Simulation summary

We ran HSEsol on K5NaS3 (No. 38) and found that its net magnetic moment μ is 0.00 Bohr magnetons per atom. We ran r²SCAN+rVV10 on TiVO4 (No. 4) and found that its net magnetic moment μ is 0.17 Bohr magnetons per atom. We ran DFT-PBE on Sn2O2F9 (No. 71) and found that its net magnetic moment μ is 0.08 Bohr magnetons per atom. When Cs2LiCrCl6 (No. 164) is calculated with r²SCAN+U+rVV10, the net magnetic moment μ is 0.00 Bohr magnetons per atom.